Simulation summary

V₄Co₃Ni₅Sn₄ [P4̄3m] / AM05 / density of states within about 0.4 eV of the Fermi level 1.460 states/eV per atom / largest spin moment on one atom 0.000 μB
Janus SnSSe, nanosheet, 5-layer / RPBE+D3 (remark: doubtful: the run may have ended in a false, metastable or unconverged electronic or spin state) / ionization potential 5.26 eV